{"compound": "BiSnSe2Br", "space_group": "C2/m", "method": "HSE06", "calculated E_g [eV]": 0.7}
{"compound": "KNa2BN2", "space_group": "I4/mmm", "system": "(101) surface", "method": "r²SCAN+rVV10", "E_vac − E_VBM [eV]": 2.0}
{"compound": "orthorhombic MnNiGe", "method": "r2SCAN", "site magnetic moment (max.) [μ_B]": 3.53, "saturation magnetic polarisation J_s [T]": 0.98, "absolute spin polarisation at the Fermi level [%]": 3, "energy advantage of parallel spin alignment over the best alternative arrangement [meV per magnetic atom]": 6}
{"compound": "monoclinic KLaSiS₄", "space_group": "P2₁, #4", "method": "HSE06", "volume per atom [Å³/atom]": 27}